Crystal	Symmetry	System	Theory	Remark	Work function φ [eV]	observed
CoFeO$_{2}$	P4/mmm	(110) facet, 4.2 Å thick	DFT (PBEsol)	not the ground state	4.26	-
Pd$_{2}$LaSb$_{2}$	P4/nmm	(100) facet, 9.3 Å thick	DFT (PBEsol)	-	4.19	-
HfTi3N4	C2/m	(010) surface, 7.6 Å film	DFT-LDA	-	3.50	-
Ag	-	film with its surfaces parallel to the (0001) planes, t ≈ 7 Å, outermost Ag atoms replaced with In	DFT (PBE)	-	3.65	-
Sn$_{3}$S$_{5}$Se	-	iodine-on-sulfur substitution ($\mathrm{I_{S}}$) (site 1 of 2) in a sheet, 20% I doping	DFT-LDA	doubtful	4.79	-
rock-salt HfN	Fm-3m	(001) facet, 6.8 Å thick	DFT (PBEsol)	-	2.29	HfN (Fm-3m): work function 3.7 eV
γ-TiAl	P4/mmm	(110) surface, 11.9 Å film	DFT (PBE)	-	4.06	-
ordered PtGe$_{0.5}$Si$_{0.5}$	-	film with its surfaces parallel to the (100) planes, with a thickness of about 7 Å, orientation given in the ordered crystal's own axes	r2SCAN+SOC	-	4.90	-
PdNiGeSi	Pmm2	(110) surface, 4.6 Å film	r2SCAN meta-GGA	-	4.73	-
half-Heusler LiInSn	F-43m	(110) surface, 9.4 Å film	DFT (PBE)	-	3.42	-
osbornite (TiN)	-	(001) facet, 10.5 Å thick	DFT (PBEsol)	-	2.91	TiN (Fm-3m): work function 3.74 eV
Mo$_{2}$W	P-3m1	(10-10) facet, 3.8 Å thick	DFT (PBE)	-	4.07	-
zinc-blende GdO	-	(110) facet, 5.7 Å thick	DFT (PBE)	not the ground state	2.83	-
CuNiCo$_{3}$	Imm2	(010) facet, 5.3 Å thick	DFT (PBE)	-	4.72	-
C54-TiSi$_{2}$	-	(010) facet, 6.1 Å thick	DFT (PBEsol)	-	4.74	TiSi2 (Fddd): work function 4 eV (approximate mid-value of reported values)
LaSbTe	P4/nmm	(100) facet, 10.9 Å thick	DFT (PBEsol)	-	4.37	-
marcasite FeTe2	Pnnm	(010) surface, 12.3 Å film	DFT (PBE)	doubtful	4.57	-
MoTa$_{6}$	C2/m	(001) facet, 7.2 Å thick	DFT (PBEsol)	-	3.83	-
Ga$_{3}$SbS$_{4}$	I4/mmm	(100) facet, 5.5 Å thick	DFT-LDA	-	4.49	-
Rh$_{2}$Ru$_{5}$	C2/m	(100) facet, 8.8 Å thick	DFT (PBEsol)	-	4.87	-
Ti3CN2	P-3m1	(10-10) surface, 5.2 Å film	DFT (PBE)	-	3.74	-
ZnMg$_{2}$O$_{3}$	P2$_{1}$/m	(100) facet, 15.3 Å thick	DFT-LDA	-	5.61	-
B2 CoHf	-	(110) facet, 11.0 Å thick	DFT (PBEsol)	not the ground state	4.04	-
hR6-CaSi$_{2}$	-	(11-20) facet, 5.8 Å thick	r2SCAN meta-GGA	-	3.69	-